Calculated properties

formula, symmetry, theory, a-axis length [Å], c [Å]
Cs6AuCuO2, P-6m2, DFT-PBEsol, 7.765, 7.014